1. transition state for the gas-phase silylation reaction Zn(C₂H₅)₂ + SiH₄ → Zn(C₂H₅)(SiH₃) + C₂H₆, S = 0 pathway: ωB97X-D3(BJ) imaginary frequency magnitude 1449 cm^-1, Zn–H distance for the extra bond between the two reactants 1.61 Å, Mayer bond order of the extra zinc–hydrogen bond connecting the two reactant fragments 0.31, overall charge on the first reactant's atoms by Hirshfeld (stockholder) partitioning 0.10 e